Computed values

(001)-oriented As3Rh4Si surface in Pm by r²SCAN → surface energy per unit area 1.06 J m⁻²
(100)-oriented AgIn3Na2 surface in Pmm2 by RPBE (remark: relaxed again to an a axis 6% longer than its try's) → RPBE ΔE_ads(*N) 1.15 eV
ilmenite potassium metaantimonate by r2SCAN+rVV10 → net magnetic moment μ 0.00 μB/atom
AgSr in P6_3/mmc by r2SCAN+rVV10 → formation energy per atom -0.18 eV per atom
(103)-oriented Ni2Si2Zr surface in I4/mmm by r²SCAN (remark: on (103), N next to Zr, H to Ni and Zr) → dissociation barrier of adsorbed NH3 (r2SCAN) 1.32 eV, ΔE‡_diss from NH3(g) (r²SCAN) 0.20 eV, r2SCAN transition-state energy for NH3 dissociation 0.203 eV
Sc5N4 in R-3m by GGA-PBEsol → weighted surface energy γ̄ (Wulff shape) 1.38 J m⁻², equilibrium crystal shape (ECS) flatness 1.086, elongation of the Wulff shape 1, E_f of a 5 nm nanoparticle -1.712 eV per atom
S2ScTl in P6_3/mmc, V_{S}^0 by r²SCAN → vacancy-induced Δμ_tot 0.00 Bohr magnetons
(21-30)-oriented LiMo2O8Tl3 surface in P6_3mc by r²SCAN (remark: perhaps lowered by a distortion) → surface energy per unit area 0.27 J m⁻²